DFT (PBEsol) predicts that monoclinic Zn4MgCaAs4 (space group P2/m, #10) (under biaxial strain of -3.6% in the (001) plane) has a unit cell dimension a of 6.554 Å, a b-axis lattice constant of 3.938 Å, a unit-cell edge length c of 7.220 Å, a ρ of 5.575 g/cm^3, a mean distance to the closest neighbouring atom of 2.539 Å and a shortest Zn–X distance (X in the first shell) of 2.448 Å.
rev-vdW-DF2 predicts that tetragonal AlAuS2 (space group P4/mmm, #123) (biaxially strained by +1% in the (010) plane, cell otherwise fixed) has an electronic density of states near the Fermi level (within about 0.4 eV) of 0.334 states/eV per atom, an energy difference ΔE with respect to the unstrained lattice of 2.211 meV atom⁻¹ and a mean in-plane normal stress in the tension-positive convention of 2.133 GPa.
DFT (PBEsol) gives monoclinic Zn3Mg4O7 (space group Cm, #8) (remark: doubtful) a reciprocal of the direction-averaged inverse hole effective mass of 1.391 mₑ.
DFT (PBEsol) gives orthorhombic MoRe2O9 (space group Cmmm, #65) a ρ of 5.822 g/cm^3, a unit cell dimension a of 7.301 Å, a b-axis lattice constant of 12.74 Å, a unit-cell edge length c of 3.755 Å and a ⟨dNN⟩ (Re site, 6-fold coordination) of 1.872 Å.
HSE06@PBE predicts that orthorhombic AlGaInP3 (space group Imm2, #44) (under biaxial strain of +2% in the (001) plane) has a calculated electronic band gap of 2.12 eV.
DFT (PBE) gives Mg3Cd3Zn2S8 (space group C2/m) (at 3 GPa) a maximum first-shell bond length around zinc of 2.585 Å and a change in cell volume of -3.593 %.
DFT (PBEsol) gives MoSn2S2Se4 (space group P-3m1) (at 4.5 GPa) (remark: doubtful) an electronic density of states near the Fermi level (within about 0.2 eV) of 0.201 states/eV per atom.
DFT (r2SCAN) predicts that tetragonal dihafnium nitride (Hf2N) (space group P42/mnm, #136) has an electronic density of states near the Fermi level (within about 0.2 eV) of 0.397 states/eV per atom.